Computed values

Crystal; Symmetry; Functional; Electron-phonon coupling constant
BNZr3; #63; linear response in r2SCAN; 0.50
Sc5Se6; #12; linear response in r2SCAN; 0.38
1T-Se2Ti; -; linear response in PBEsol; 0.51